According to r2SCAN+rVV10, the reaction Ta(NMe2)5 → Ta(NMe2)4* + NMe2* (Ta(NMe2)5 = pentakis(dimethylamido)tantalum) at a full inhibitor layer of bis(dimethylamino)dimethylsilane (bound by SiMe2(NMe2)2 → SiC4H12N* + C2H6N*; 1.3 per nm²) on clean W(110) (cell footprint 1.48 nm²) (remark: the inhibitors move aside, over an unknown barrier) has a Bader charge of the reacting W atom at the transition state of 0.26 e, a Bader charge of the reacting Ta atom at the transition state of 2.49 e and a Bader charge of the reacting N atom at the transition state of -1.17 e.